formula & space group & system & theory & substitution energy [eV] \\
\hline
triclinic HfSe$_3$Sn & No. 2 & Bi$_{Hf}$, 1 in 6 & rVV10 & 2.53 \\
K2HF & P4/mmm & Sr substituting for K (next to 4 F and 2 H), 1 in 16 & r²SCAN+D3(BJ) & 1.01 \\
tetragonal Hf$_3$Te$_2$ & No. 139 & Rh$_{Hf}$ (10-fold site), 1 in 15 & BEEF-vdW & 0.13 \\
tetragonal CaLa$_2$Pd$_3$ & No. 123 & Y$_{La}$, 1 in 8 & r2SCAN & -0.22 \\